Calculations on rock-salt HfN (Fm-3m) (+1.2% uniaxial strain along [111]) with MACE-MPA-0 (machine-learned potential) yield an energy difference ΔE with respect to the unstrained lattice of 1.426 meV atom⁻¹ and a longitudinal stress in uniaxial tension (+) or compression (−) of 3.211 GPa.
With SevenNet-0 (machine-learned potential), we obtain for La6CuAuAl6Si4 (P-62m) (+3% biaxial strain in the (0001) plane) an energy difference ΔE with respect to the unstrained lattice of 7.018 meV atom⁻¹ and a ⟨σ<sub>∥</sub>⟩ (tension positive) of 1.705 GPa.